First-principles data

According to r²SCAN on HSE06 geometries, an indium-on-hafnium substitution in orthorhombic HfO2 (Pca2_1) (charge +1, spin 1, about C1 symmetry, nucleus: Hf with 7 O at 2.04 to 2.21 Å, 2.18 Å from the atom with the most spin) (remark: a lower, rearranged state exists; the electron may be partly the host's own; the isotropic part lacks core polarization) has an A_iso(¹⁷⁷Hf) of -9.30 MHz and a dipolar ¹⁷⁷Hf hyperfine coupling constant T (A∥ = a_iso + 2T) of -0.28 MHz.
At the r²SCAN on HSE06 geometries level, Ga on Hf's site next to Si on Hf's site in HfZrO4 (Pc) (polar orthorhombic phase, Hf and Zr in alternate (001) planes, charge 0, spin 1/2, about C1 symmetry, nucleus: Hf with 7 O at 2.10 to 2.27 Å, 3.61 Å from the atom with the most spin) (remark: a lower, rearranged state exists; the isotropic part lacks core polarization) shows an A_iso(¹⁷⁷Hf) of -9.58 MHz and a dipolar ¹⁷⁷Hf hyperfine coupling constant T (A∥ = a_iso + 2T) of 0.33 MHz.
According to PBEsol on HSE06 geometries, a silicon antisite on the hafnium site paired with a silicon antisite on the hafnium site in zircon-type HfSiO4 (charge +2, spin 1, about C1 symmetry, nucleus: Hf with 8 O at 2.08 to 2.33 Å, 4.01 Å from the atom with the most spin) (remark: the isotropic part lacks core polarization) has an A_iso(¹⁷⁷Hf) of -7.03 MHz and a dipolar ¹⁷⁷Hf hyperfine coupling constant T (A∥ = a_iso + 2T) of -0.20 MHz.
At the r²SCAN on HSE06 geometries level, Hf on Al's site next to a vacancy of Al in alpha-Al2O3 (R-3c) (charge -1, spin 1/2, about C1 symmetry, nucleus: Hf with 6 O at 1.89 to 2.23 Å, part of the defect, 7.06 Å from the atom with the most spin) (remark: the isotropic part lacks core polarization) shows an A_iso(¹⁷⁷Hf) of -0.16 MHz and a dipolar ¹⁷⁷Hf hyperfine coupling constant T (A∥ = a_iso + 2T) of 0.07 MHz.
At the DD-PBE0 on HSE06 geometries level, a hafnium-on-zirconium substitution paired with a nitrogen-on-oxygen substitution in monoclinic ZrO2 (charge 0, spin 1/2, on the O site with 3 Zr at a mean 2.09 Å, about C1 symmetry, nucleus: Hf with 6 O at 2.04 to 2.24 Å and 1 N at 2.11 Å, part of the defect, 2.11 Å from the atom with the most spin) (remark: this charge is never the stable one; the isotropic part lacks core polarization) shows an A_iso(¹⁷⁷Hf) of -23.2 MHz and a dipolar ¹⁷⁷Hf hyperfine coupling constant T (A∥ = a_iso + 2T) of -0.83 MHz.
At the DD-PBE0 on HSE06 geometries level, hafnium at a substitutional site in diamond (C) (charge +1, spin 1/2, about Cs symmetry, nucleus: Hf with 12 C at 1.89 to 2.66 Å, part of the defect, 1.89 Å from the atom with the most spin) (remark: hardly checked against measurements for such a metal; the orbital term is left out, and may be large; the isotropic part lacks core polarization) shows an A_iso(¹⁷⁷Hf) of -40.2 MHz and a dipolar ¹⁷⁷Hf hyperfine coupling constant T (A∥ = a_iso + 2T) of 30.0 MHz.